{"formula": "monoclinic HfO2", "sg": "P2_1/c", "case": "F_O-Zr_Hf pair, charge -1, on the O site with 3 Hf at 2.04 to 2.14 Å, atom: F with 2 Hf at 2.15 to 2.24 Å, 1 Zr at 2.26 Å and 6 O at 2.46 to 2.78 Å, part of the defect", "xc": "r²SCAN", "Bader charge of F (ground state) [e]": -0.80}
{"formula": "an extra F atom in amorphous Ta75Si25", "case": "in one cell, at the most stable site, with nearby atoms Ta 2.09, Ta 2.17, Ta 2.21, Ta 2.22 Å away", "xc": "r²SCAN", "remark": "a learned potential made the glass", "Bader charge of F [e]": -0.85, "rough partial volume of F [Å³]": 8.3, "largest displacement of a host atom (one of Ta) [Å]": 0.50}
{"formula": "pristine GaAs (110) facet", "case": "F atom (in FN; bonded to N) of reacted NF3 (split into FN (on As and Ga) and 2 × F (on Ga)), adsorbed at a surface density of 0.74 × 10¹⁴ per cm²", "xc": "r²SCAN on r²SCAN+rVV10 geometries", "remark": "other products may be lower; less sure, as electrons probably drifted into a level that the hole pulls down", "Bader charge of F (with the core hole, counting its charge) [e]": 0.15, "adsorbate's gain of Bader electrons with the core hole (which overstates the charge transfer)": 0.66}